First-principles data

## HoD3-type TmH$_{3}$
r²SCAN + spin-orbit coupling results
remark: The undoped crystal's own electrons and holes change the coefficient by 10 μV/K or more up to 10¹⁹ per cm³ at 300 K, up to 10²⁰ at 600 K and up to 10²⁰ at 900 K, and the second set's often at heavier doping and lower temperature too. Those values hang on the gap, and on giving electrons and holes the same relaxation time. r2SCAN can close a real gap. In the DFT code and without spin-orbit coupling, HSE06 gives these bands a gap of 0.12 eV
Seebeck coefficient S (undoped, DOS scattering, 300 K): 23 uV/K
Seebeck coefficient S (undoped, DOS scattering, 600 K): 29 uV/K
Seebeck coefficient S (undoped, DOS scattering, 900 K): 29 uV/K

## hexagonal Co4PrB in P6/mmm, no. 191
GGA-PBEsol results
ρ$_{a}$(300 K): 66 micro-ohm cm
ρ$_{c}$(300 K): 20 micro-ohm cm

## magnesium gallium tin nitride MgGa$_{2}$SnN$_{4}$ in I-42m
r²SCAN results
remark: signs depend on the cell's orientation
r63 (electronic contribution): -0.66 pm/V
r41 (electronic contribution): -0.64 pm/V

## BaTeF$_{6}$ in Fdd2
r²SCAN results
remark: signs depend on the cell's orientation
ionic contribution to the Pockels coefficient r$_{33}$: 2.32 pm/V
ionic contribution to the Pockels coefficient r$_{42}$: 1.49 pm/V
ionic contribution to the Pockels coefficient r$_{23}$: 0.35 pm/V
ionic contribution to the Pockels coefficient r$_{51}$: 0.45 pm/V
ionic contribution to the Pockels coefficient r$_{13}$: 0.11 pm/V

## MgAg4Al in Amm2
r²SCAN results
electrical resistivity at 300 K: 6 micro-ohm cm

## ZrOSe in P213, holes
HSE06 + spin-orbit coupling results
thermoelectric power at 300 K and a carrier density of 1e+18 cm⁻³: 516 uV/K
thermoelectric power at 300 K and a carrier density of 1e+19 cm⁻³: 319 uV/K
thermoelectric power at 300 K and a carrier density of 1e+20 cm⁻³: 141 uV/K
thermoelectric power at 300 K and a carrier density of 1e+21 cm⁻³: 40 uV/K

## K$_{4}$UO$_{2}$(PO$_{4}$)$_{2}$ in P4$_{2}$/nmc
r²SCAN results
E$_{form}$: -2.7 eV per atom

## InTeSe in P2$_{1}$/c
r²SCAN and r²SCAN+rVV10 results
wavenumber of the highest-lying longitudinal polar phonon: 198 cm^-1